Simulation summary

crystal  space group  case  functional  remark  result
Y2Au2Te  P-6m2  -  MACE-MPA-0 (machine-learned potential)  -  shear modulus (Hill average) 19.76 GPa; Young's modulus (Hill average) 54.13 GPa; elastic constant C11 126.5 GPa; elastic constant C12 93.31 GPa; elastic constant C13 36.19 GPa; elastic constant C33 81.59 GPa
NaAuTe  F-43m  -  LDA  -  shear modulus (Hill average) 24.57 GPa; Young's modulus (Hill average) 64.77 GPa; elastic constant C11 84.08 GPa; elastic constant C12 46.96 GPa; elastic constant C44 29.64 GPa; Poisson's ratio (Hill average) 0.318
GaTaO4  F-43m  -  HSE06  -  lowest optical phonon at the zone centre (negative if imaginary) 38.07 cm⁻¹
SrCa3Te2S2  Cmmm  +1.5% biaxial strain in the (001) plane, other dimensions held  r2SCAN  -  mean distance to the nearest neighbour 3.076 Å; shortest distance from Sr to its first shell of neighbours 3.134 Å; longest distance from Sr to its first shell of neighbours 3.218 Å
In4P3Sb  Amm2  +1.5% (100) biaxial strain  r2SCAN  -  volume 28.6 Å³ per atom
L12 AlCu3  Pm-3m  at 3 GPa  PET-OMAD-S (machine-learned potential)  -  lowest optical phonon at the zone centre (negative if imaginary) 169.8 cm⁻¹
Ni2AuIn2  P3m1  -  PET-OMat-S (machine-learned potential)  -  bulk modulus 105 GPa
PdPtCl6  R-3  -  HSE06  -  formation energy -0.36 eV per atom
Ga3PAs2  I-4m2  -1.2% (001) biaxial strain  PET-MAD-S 1.6+D3(BJ) (machine-learned potential)  -  mean lattice thermal conductivity at 300 K 33.59 W/(m K); lattice thermal conductivity across the c axis at 300 K 36.09 W/(m K); mean lattice thermal conductivity at 300 K with a single isotope of each element 34.28 W/(m K)
WO3  Pbcn  [100] axis strained uniaxially by -0.5%  CHGNet 0.3.0 (machine-learned potential)  -  energy relative to the unstrained cell 0.147 meV/atom; uniaxial stress, positive in tension -1.079 GPa
RbInO2  R-3m  [0001] axis strained uniaxially by -1.5%  HSE06  -  calculated band gap 3.62 eV
Be4Zn3CdSe8  P1  -  PBEsol  -  static dielectric constant 9.2
HfNbC2  R-3m  +3% (11-20) biaxial strain  HSE06  -  calculated band gap 0.00 eV
Na2ScO6Cl  R-3  -  HSE06  -  volume 9.9 Å³ per atom
NiIn2  Fm-3m  -  MS2  -  volume 19.1 Å³ per atom
Al2GeS  I-42d  -1.5% (110) biaxial strain  PBE0+SOC  without LO-TO splitting  highest zone-center phonon 410 cm⁻¹